First-principles data

NaSbSeS in Cc by G0W0 with the Wannier-Mott model (from r²SCAN) (remark: with the binding by the Wannier-Mott model) -> computed E_g^opt (G0W0+BSE) 2.05 eV, lowest zero-momentum exciton energy E_X (G0W0/BSE) 2.11 eV
Lu2O3 in Pbcn by G0W0 with the Bethe-Salpeter equation (from r²SCAN) (remark: estimated for the indirect exciton, with the direct one at 6.13 eV) -> computed E_g^opt (G0W0+BSE) 5.99 eV [observed: Lu2O3 (Ia-3): band gap 5.5 eV]
Si3N4 in P3 by G0W0 with the Bethe-Salpeter equation (from r²SCAN) -> computed E_g^opt (G0W0+BSE) 6.39 eV, lowest zero-momentum exciton energy E_X (G0W0/BSE) 6.39 eV, computed exciton binding energy included in the optical gap 0.49 eV [observed: Si3N4 (amorphous): band gap 5.0 eV (stoichiometric)]
MgRbCsGeTe4 in C2 by G0W0 with the Bethe-Salpeter equation (from r²SCAN) (remark: estimated for the indirect exciton, with the direct one at 2.15 eV) -> computed E_g^opt (G0W0+BSE) 1.99 eV
GeTe2Se2S6O18F6 in P-1 by G0W0 with the Bethe-Salpeter equation (from r²SCAN) -> computed E_g^opt (G0W0+BSE) 2.25 eV, lowest zero-momentum exciton energy E_X (G0W0/BSE) 2.25 eV, computed exciton binding energy included in the optical gap 1.48 eV